DFT results

Formula; Space group; Theory; Remark; Calculated E_g [eV]
Mg4Bi2O9; P-3c1, #165; r2SCAN0; -; 4.21
K3Cu3As2; R-3m; HSE06 hybrid DFT; -; 2.05
CdMg2S3; P-3m1, #164; r2SCANh; -; 2.90
NaGe2N3; Cmc21, #36; an optimally tuned hybrid with spin-orbit coupling; -; 4.51
ZnGeAsP; I212121; HSEsol; -; 1.64
Ta2TiC3; P-3m1, #164; r2SCAN meta-GGA; -; 0.00
Pr3Nd2N4; P-3m1; rev-vdW-DF2; 4f levels left out; 0.00
Ca2Ge3O8; C2/m, #12; HSE06 hybrid DFT; -; 5.06